Calculated properties

amorphous 1:3:2 indium-gallium-zinc oxide, O atom (bonded to 2 In and 1 Ga; 3.54 Å from the defect) at interstitial H (charge +1; as a hydroxyl; nearest metals Ga at 2.4 Å, Ga at 2.5 Å, Ga at 2.5 Å, Zn at 2.6 Å and In at 3.1 Å)
functional: LAK on r²SCAN geometries
remark: such values missed their lab check; a learned potential made the glass
quadrupole coupling C_Q of ¹⁷O: 4.46 MHz